tetragonal LaOF (space group P4/nmm); HSE06; computed E_gap 6.4 eV